An O atom (bonded to 2 In and 1 Ga at 1.83 to 2.21 Å) in low-density amorphous structure of InGaZnO4 at 4.75 grams per cubic centimetre (defect-free, melt-quenched sample 8) was studied in r²SCAN with semicore states (remark: such values missed their lab check; a learned potential made the glass), where its ¹⁷O quadrupolar coupling constant C_Q equals 5.24 MHz.